PET-OMat-S (machine-learned potential) run on Ti2Ag [I4/mmm], Fe substituting for Ag, 1 in 9 finished: energy of substitution = 0.77 eV
r2SCAN+SOC run on δ-WN [P-6m2], Zn substituting for W, 1 in 18 (remark: doubtful: it includes the strain energy of another functional's geometry) finished: energy of substitution = -1.09 eV
r2SCAN+SOC run on ordered Sn0.1875Si0.3125Ge0.5 [R3m], As_Ge (site 5 of 8), substituted fraction x = 1/24 (remark: doubtful: it includes the strain energy of another functional's geometry) finished: energy of substitution = 0.62 eV
DFT-HSE06 run on ordered Ge2.75Si0.25C [Pm], N_C (site 1 of 4), substituted fraction x = 1/8 (remark: doubtful: it includes the strain energy of another functional's geometry) finished: energy of substitution = 0.17 eV
DFT-r2SCAN run on D022 vanadium trialuminide, Re_Al (site 2 of 2), substituted fraction x = 1/27 finished: energy of substitution = 1.57 eV
DFT-r2SCAN run on LaAg2Al2 [Cmme], Au_Ag (4-fold site), substituted fraction x = 1/12 finished: energy of substitution = -1.03 eV
DFT-r2SCAN run on ordered Ga0.75Al0.25P [C2221], Si_Ga (site 1 of 2), substituted fraction x = 1/12 finished: energy of substitution = 1.74 eV
vdW-DF3-opt2 run on Sr2Au3AgAl4 [C222], Cd substituting for Al (site 3 of 3), 1 in 12 (remark: doubtful: it includes the strain energy of another functional's geometry) finished: energy of substitution = 0.48 eV